Formula & Case & Functional & Remark & Result \\
\hline
hydroxylated monoclinic HfO2(-111), with 2.3 terminal OH and 2.3 bridging OH per nm² & band of the symmetric Hf-O stretch of OH bonded to two Hf (mixed with the symmetric Hf-O stretch of O bonded to two Hf; 3 modes per cell) at the reacting site before the step (O)2HfCl2* + H2O → (O)2HfCl(OH)* + HCl (earlier: HfCl4 binds at O-H and loses Cl as HCl, then the grafted group loses Cl as HCl to another O-H), 1.3 nm² cell & r2SCAN+rVV10 & - & mean length of the stretching bonds 2.128 Å; Cartesian force constant between the bond's two atoms (along the bond) 5.9 eV/Å² \\
α-cristobalite SiO$_2$(101) with a single-silanol density of 4.9 nm⁻² & band of the Si-O stretch of OH bonded to Hf and Si (one mode per cell) at the reacting site after the step O-HfCl3* + H2S → O-HfCl2(SH)* + HCl (earlier: HfCl4 binds at O-H and loses Cl as HCl), 1.6 nm² cell & rev-vdW-DF2 & the product may have lower forms & mean length of the stretching bonds 1.690 Å \\